Computed values

With rev-vdW-DF2//r2SCAN+rVV10, we obtain for the reaction HfCl4 → HfCl3* + Cl* at a full inhibitor layer of benzoic acid (bound by PhCOOH + OH* → C7H5O2* + H2O; 5.0 per nm²), less one molecule per cell, on OH-terminated amorphous HfO₂ (6.7 OH nm⁻²) (1.19 nm² cell) (remark: not checked against measurements; one patch of a glass that a learned potential made) a reaction energy before product desorption, relative to the separated reactants of -0.27 eV.
With optB88-vdW//r2SCAN+rVV10, we obtain for the reaction SiMe2(NMe2)2 → SiMe2(NMe2)* + NMe2* (with one of the surface's OH pulled off it and onto the Si in the product's settled form, so that the unit has no bond to the surface; SiMe2(NMe2)2 = bis(dimethylamino)dimethylsilane) on amorphous Al2O3 with 7.2 OH per nm² (1.11 nm² cell) (remark: not checked against measurements; a product has no bond to the surface, and might desorb; one patch of a glass that a learned potential made; other bonds change too; the slab has a lower form) a ΔE_rxn (separated reactants → adsorbed products, surface annealed) of -1.60 eV.
Calculations on the reaction [C6H15O3Si]* + HfCp2Me2 → Me* + [C6H15O3Si]Hf(C5H5)2Me* (HfCp2Me2 = bis(cyclopentadienyl)dimethylhafnium) at a full inhibitor layer of trimethoxy(propyl)silane (bound by Si(nPr)(OMe)3 → SiC6H15O3* + ½ H2; 1.9 per nm²), less one molecule per cell, on clean (0001) facet of Ru (1.57 nm² cell) with r2SCAN+rVV10 (remark: not checked against measurements) yield a reaction energy before product desorption, relative to the separated reactants of -0.54 eV.
With RPBE//r2SCAN+rVV10, we obtain for the reaction Ru(acac)2(CO)2 → Ru(acac)(CO)2* + acac* (Ru(acac)2(CO)2 = bis(acetylacetonato)dicarbonylruthenium) on bare Pt(111) (1.67 nm² cell) (remark: not checked against measurements; its electronic state is in doubt) a reaction energy before product desorption, relative to the separated reactants of 0.88 eV.
With rev-vdW-DF2//r2SCAN+rVV10, we obtain for the reaction Ru(EtCp)* + H2 → RuH* + EtCpH on amorphous MoO3 with 4.1 OH per nm² (a model of molybdenum's native oxide), carrying the product of O-H* + Ru(EtCp)(dmpd) → O-Ru(EtCp)* + Hdmpd (1.46 nm² cell) (remark: not checked against measurements; one patch of a glass that a learned potential made; the precursor's own reaction is doubtful) a ΔE_rxn (separated reactants → separated products) of 2.24 eV.
Calculations on the reaction [C4H9S]* + RuCpEt(CO)2 → [C4H9S]Ru(C5H5)Et(CO)* + CO (RuCpEt(CO)2 = dicarbonyl(cyclopentadienyl)(ethyl)ruthenium) at a full inhibitor layer of butanethiol (bound by BuSH → C4H9S* + ½ H2; 5.6 per nm²), less one molecule per cell, on TiN(100) (clean surface) (1.78 nm² cell) with optB88-vdW//r2SCAN+rVV10 (remark: not checked against measurements; other bonds change too; the reference layer relaxed to a lower form) yield a ΔE_rxn (separated reactants → separated products) of 1.76 eV.
Calculations on the reaction Ru(tmm)(CO)3 → Ru(tmm)(CO)2* + CO* (Ru(tmm)(CO)3 = tricarbonyl(trimethylenemethane)ruthenium) at a full inhibitor layer of isopropanol (bound by iPrOH → C3H7O* + ½ H2; 3.4 per nm²) on clean (111) facet of Cu (1.48 nm² cell) with rev-vdW-DF2//r2SCAN+rVV10 (remark: not checked against measurements; the inhibitors move aside, over an unknown barrier) yield a reaction energy before product desorption, relative to the separated reactants of 0.88 eV.
Calculations on the reaction C4H10N* → C4H9* + HN* at a full inhibitor layer of butylamine (bound by BuNH2 → C4H10N* + ½ H2; 5.9 per nm²) on clean (110) facet of Mo (1.54 nm² cell) with rev-vdW-DF2//r2SCAN+rVV10 (remark: r2SCAN+rVV10 missed its lab check on layers' densities and losses; the products may lie far above their lowest places) yield a reaction energy with products adsorbed of -0.39 eV.
With HSE06-D3(BJ)//r2SCAN+rVV10, we obtain for the reaction Ru(tmm)(CO)3 → Ru(tmm)(CO)2* + CO (Ru(tmm)(CO)3 = tricarbonyl(trimethylenemethane)ruthenium) at a full inhibitor layer of pinacolborane (bound by HBpin + H* → BC6H12O2* + H2; 1.7 per nm²), less one molecule per cell, on a-Si₃N₄ surface bearing 4.3 NH₂ groups and 4.3 NH groups per nm² (1.16 nm² cell) (remark: not checked against measurements; its edge-sharing tetrahedra may be unusually reactive; one patch of a glass that a learned potential made; the slab has a lower form) a reaction energy before product desorption, relative to the separated reactants of -0.13 eV and a ΔE_rxn (separated reactants → separated products) of 0.25 eV.
Calculations on the reaction Si-H* + MoCl5 → Si-MoCl4* + HCl on Si₀.₅Ge₀.₅(100)-(2×1) with the dangling bond of each dimer atom saturated by one H (1.22 nm² cell) with HSE06-D3(BJ)//r2SCAN+rVV10 with a CCSD(T) cluster correction (remark: not checked against measurements; one random arrangement of the alloy) yield a reaction energy before product desorption, relative to the separated reactants of -1.09 eV.
Calculations on the reaction N-H* + MoO2Cl2 → N-MoO2Cl* + HCl on dimerized Si(100)-(2×1) slab bearing one NH₂ per dimer along one side of the row and one H per dimer along the other (1.18 nm² cell) with r2SCAN+rVV10 (remark: not checked against measurements) yield a ΔE_rxn (separated reactants → separated products) of -0.01 eV.
With HSE06-D3(BJ)//r2SCAN+rVV10, we obtain for the reaction O-H* + Mn(EtCp)2 → O-Mn(EtCp)* + EtCpH (Mn(EtCp)2 = bis(ethylcyclopentadienyl)manganese) on methylated amorphous SiO2 (a model of SiOCH), with 2.8 Si-CH3 and 1.4 OH per nm² (1.45 nm² cell) (remark: not checked against measurements; one patch of a glass that a learned potential made; the gas's spin state is unsure; the slab may have a lower form) a reaction energy before product desorption, relative to the separated reactants of -1.49 eV, a ΔE_rxn (separated reactants → separated products) of -0.56 eV and a ΔE_rxn (separated reactants → separated products, surface annealed) of -0.76 eV.
Calculations on the reaction Ru(EtCp)2 → C14H17Ru* + H* (by C-H scission, on the surface's metal atoms; Ru(EtCp)2 = bis(ethylcyclopentadienyl)ruthenium) at a full inhibitor layer of aniline (bound by aniline → C6H6N* + ½ H2; 3.5 per nm²) on (110) face of tungsten with a half monolayer of atomic oxygen adsorbed in threefold hollow positions (2×1 periodicity) (1.70 nm² cell) with r2SCAN+rVV10 (remark: not checked against measurements; the inhibitors move aside, over an unknown barrier) yield a reaction energy before product desorption, relative to the separated reactants of 1.62 eV.
Calculations on the reaction Co(CO)3(NO) → Co(CO)3* + NO* on bare Co(0001) (0.84 nm² cell) with optB88-vdW//r2SCAN+rVV10 (remark: not checked against measurements) yield a ΔE_rxn (separated reactants → adsorbed products, surface annealed) of -2.53 eV.
Calculations on the reaction O-H* + Hf(NMe2)4 → O-Hf(NMe2)3* + HNMe2 (Hf(NMe2)4 = tetrakis(dimethylamido)hafnium) at a full inhibitor layer of bis(dimethylamino)dimethylsilane (bound by SiMe2(NMe2)2 + H* → SiC4H12N* + C2H7N; 2.8 per nm²), less one molecule per cell, on native cobalt oxide, modelled as wurtzite CoO(0001) with 5.7 bridging OH/nm² (1.40 nm² cell) with HSE06-D3(BJ)//r2SCAN+rVV10 (remark: not checked against measurements) yield a reaction energy before product desorption, relative to the separated reactants of -0.31 eV and a ΔE_rxn (separated reactants → separated products) of -0.54 eV.
With optB88-vdW//r2SCAN+rVV10, we obtain for the reaction Hf(NMe2)4 → C8H23HfN4* + H* (by C-H scission, on the surface's metal atoms; Hf(NMe2)4 = tetrakis(dimethylamido)hafnium) on bare tetragonal W₂N(001), β-Mo₂N-type (1.46 nm² cell) (remark: not checked against measurements; its electronic state is in doubt; the slab has a lower form) a ΔE_rxn (separated reactants → adsorbed products, surface annealed) of -4.89 eV.
With HSE06-D3(BJ)//r2SCAN+rVV10, we obtain for the reaction Ru(tmm)(CO)3 → Ru(tmm)(CO)2* + CO (Ru(tmm)(CO)3 = tricarbonyl(trimethylenemethane)ruthenium) on H-passivated Ge(100)-2×1 with each dimer atom bonded to one H (1.28 nm² cell) (remark: not checked against measurements) a reaction energy before product desorption, relative to the separated reactants of 0.17 eV, a ΔE_rxn (separated reactants → separated products) of 0.30 eV and a desorption energy E_des of the gas-phase product of 0.13 eV.